crystal & symmetry & method & alloy formation enthalpy from the C2/m parent compounds PoCl and TeCl [meV atom⁻¹] \\
\hline
PoTeCl2 & C2/m & r2SCAN+D3(BJ)-ATM & -4.655 \\